Computed values

- monoclinic gallium(III) oxide, C in an interstitial position, charge +4, no free-carrier scattering, 1e20 defects/cm³, 300 K, relaxation-time approximation: r2SCAN + T-matrix and Boltzmann transport (remark: this method missed its lab check on dopants that give free carriers; the defect's scattering is probably a little low) cut-off frequency below which phonon modes account for 50% of the lattice heat conduction 2.2 THz, phonon mean free path at 50% cumulative thermal conductivity 30 nm
- Mo3Al (space group Pm-3n, #223), Co diffusion by exchange with a vacancy, on Mo's site, paired with a vacancy of Mo: optB86b-vdW on r2SCAN geometries Co magnetic moment in the lowest-energy configuration 0 Bohr magnetons
- 4H-SiC (space group P63mc), B on Si's site next to Mg on Si's site, on the quasi-cubic site of Si and the quasi-cubic site of Si, net spin 2 μB at charge -1 and 1 μB at charge -2: DD-r2SCAN (remark: the spin is unsure; such values missed their lab check) lattice relaxation energy in charge state -1, starting from the relaxed structure of charge state -2 0.33 eV, mean number of phonons emitted (Huang–Rhys factor) on relaxing in charge state -1 from the charge -2 geometry 4.8, 1D effective phonon energy ħΩ, charge -1, -1/-2 CCD 60 meV, lattice relaxation energy in charge state -2, starting from the relaxed structure of charge state -1 0.40 eV, mean number of phonons emitted (Huang–Rhys factor) on relaxing in charge state -2 from the charge -1 geometry 5.3, 1D effective phonon energy ħΩ, charge -2, -1/-2 CCD 67 meV
- hydroxylated monoclinic HfO2(001), with 7.6 bridging OH per nm², then modified (OH replaced by Cl: 1.9 per nm²), recoil ejection of HfCl from the surface, kick along the outward normal to the group HfCl as a whole, which has 5 Hf-O bonds to the surface and whose Hf lies 2.25 Å below the highest atom, 1.06 nm² cell at 0 K, one trajectory after a recoil of 20.37 eV, the departing fragment being the kicked atoms with any ligands that hung on them, less any that have broken away: r2SCAN molecular dynamics (remark: may be off, as the trajectory didn't conserve energy well) sum of the atomic-sphere magnetic moments of the departing fragment at 119.05 fs 0.00 Bohr magnetons, sum of the atomic-sphere magnetic moments of the departing fragment at 146.44 fs 0.00 Bohr magnetons, sum of the atomic-sphere magnetic moments of the departing fragment at 177.94 fs 0.00 Bohr magnetons, sum of the atomic-sphere magnetic moments of the departing fragment at 209.44 fs 0.00 Bohr magnetons, sum of the atomic-sphere magnetic moments of the departing fragment at 237.94 fs 0.00 Bohr magnetons, sum of the atomic-sphere magnetic moments of the departing fragment at 267.94 fs 0.00 Bohr magnetons
- breakup of surface-bound (CH3)2NNH2 into adsorbed N(CH3)2 and NH2 fragments on the (0001) face of ruthenium already carrying 9.8 NH per square nanometer, 1.02 nm² cell: rev-vdW-DF2 (remark: this method missed its lab check on clean surfaces' barriers; the layer rearranges into a higher form than its reference, and a lower one may exist) barrier height from the adsorbed reactant to the transition state 0.71 eV
- gaseous IrI, name: iridium monoiodide: binary-encounter-Bethe (BEB) theory on G0W0 levels//ωB97X-D3(BJ) (remark: not checked against measurements) total electron-impact ionization cross section Q_ion(10 eV) 0.633 Å², total electron-impact ionization cross section Q_ion(12 eV) 2.17 Å², total electron-impact ionization cross section Q_ion(15 eV) 4.68 Å², total electron-impact ionization cross section Q_ion(20 eV) 7.76 Å², total electron-impact ionization cross section Q_ion(30 eV) 11.2 Å², total electron-impact ionization cross section Q_ion(50 eV) 13.2 Å²
- short-circuited Pt(111)/Hf0.5Zr0.5O2(001)/Pt(111) capacitor with a polar Pca2_1 film, 8 cation planes thick, ordered alloy, fcc Pt strained to fit the film, abrupt single-domain model, polarization counted from cubic fluorite: RPBE on r2SCAN+rVV10 geometries (remark: the same calculation in r2SCAN+rVV10 missed its lab check; the electrode is strained by up to 5.7%; an electrode reconstructed; includes any change in the interface's bonding) change in electron barrier height on polarisation reversal (pointing away from the electrode minus towards it) -0.40 eV
- bare MgO(100), N atom (bonded to 2 C and Sn, and to Mg of the surface; one of 3 alike) of intact adsorbed Sn(NMe2)4, coverage 0.71 per nm²: r2SCAN ΔSCF on r2SCAN+rVV10 geometries (remark: not checked against measurements) N 1s core-electron binding energy shift (ΔCEBE) relative to N attached to 2 C and one Sn in gaseous Sn(N(CH3)2)4 -0.61 eV, initial-state shift ΔE_init(N 1s) relative to N bonded to 2 C and Sn in a free Sn(NMe2)4 molecule 0.34 eV, ΔEFS, final-state part of the N 1s CLS referenced to N bound to 2 C and Sn in gaseous Sn(N(CH3)2)4 -0.95 eV
- ScF3(100) at its fivefold site, reaction Sc* + 3 F* + CH3COOH(g) → Sc vacancy + ScF2(CH3COO)(g) + HF(g) at a top Sc atom (originally bonded to 5 F), 1.62 nm² cell: rev-vdW-DF2//r2SCAN+rVV10 (remark: r2SCAN+rVV10 missed its lab check on which materials etch; includes a rearrangement of the surface; the vacancy's form may be peculiar to r2SCAN+rVV10) overall ΔE per removed atom 4.63 eV
- gas-phase reaction Ta(CH3)3Cl2 + CH3OH → Ta(CH3O)(CH3)3Cl + HCl: transition-state theory with Eckart tunneling on CCSD(T)//ωB97X-D3(BJ) (remark: the same calculation in ωB97M-V missed its lab check on rates; its basis overbinds saddles with such heavy atoms, so the barrier is probably too low) log₁₀[k∞(100 °C)/(cm³ molec⁻¹ s⁻¹)] -16.9, log₁₀[k∞(200 °C)/(cm³ molec⁻¹ s⁻¹)] -16.3, log₁₀[k∞(300 °C)/(cm³ molec⁻¹ s⁻¹)] -15.8, log₁₀[k∞(400 °C)/(cm³ molec⁻¹ s⁻¹)] -15.4
- Si-doped InN (P63mc, 1.39% of In sites substituted, 4.5×10²⁰ cm⁻³), periodic array of neutral dopants, at the undoped r2SCAN lattice: r2SCAN (remark: the same calculation in HSE06 missed its lab check) spin–orbit coupling (SOC) correction to the optical mass for rigid-band filling of the pure host to the same electron density 0.0 %
- w-aluminum nitride, pair made of a B dopant on an Al site and a Ga dopant on an Al site, charge 0, atom: B with 4 N at 1.66 to 1.69 Å, part of the defect: r2SCAN ground-state Bader charge of B 2.16 e
- reaction Al(CH3)3* → Al(CH3)2* + CH3* on Al/Ir-terminated IrAl(110) precovered with 2.9 PF3 per nm², 1.02 nm² cell: optB88-vdW//rev-vdW-DF2 (remark: this method puts whole depositions too far uphill; a bond is so stretched that an adsorbate may be little more than its pieces; an adsorbed state may be short-lived) reaction energy with each species adsorbed separately -0.56 eV
- zinc-blende SiGe (space group F-43m), P on Ge's site next to interstitial O, an ordered alloy, charge +1, Cs symmetry, local vibrational mode: the 2nd highest of 7: RPBE at r2SCAN's lattice harmonic frequency calculated in the 64-atom host supercell with one k-point 488 cm⁻¹
- decomposition of adsorbed cyclic CCH2CHCHCHCH2CH2CH into adsorbed cyclic CCHCH2CH2CHCHCHCH plus adsorbed H on θ-CuAl2(101) with Al/Cu termination: optB88-vdW//rev-vdW-DF2 (remark: not checked against measurements) reaction energy with each species adsorbed separately 0.24 eV
- silanol-terminated SiO2 (α-cristobalite, (101) face) with 4.9 single ≡Si–OH sites per nm², C atom (in C3H9O4Si; bonded to 2 H, O and C) of the adsorbed product of the step O-SiHMe(OEt)* + O3 → O-SiH(OEt)(OOOMe)* (earlier: SiHMe(OEt)2 binds at O-H and loses OEt as EtOH), coverage 0.61 per nm²: r2SCAN ΔSCF on r2SCAN+rVV10 geometries (remark: its lab check passed, but had no case like this; the product may have lower forms) C 1s binding energy (referenced to the vacuum level of the adsorbate-free surface, calibrated to one measured line) 292.33 eV